First-principles data

## Cu<sub>4</sub>LiNi<sub>7</sub> (space group No. 25)
r²SCAN results
mean distance from Li to its 12 nearest neighbours: 2.492 Å

## CuAgLi<sub>4</sub> (space group No. 38)
r²SCAN results
mean distance from Li to its 12 nearest neighbours: 2.782 Å